Computed values

Task: estimate the r2SCAN meta-GGA result for Si diffusion along the Σ19 (116)[1-10] symmetric tilt grain boundary in bcc Mo (remark: this method missed its lab check).
Answer: ΔE_seg (reference: most stable solute site in bulk Mo, negative = segregation favored) -1.62 eV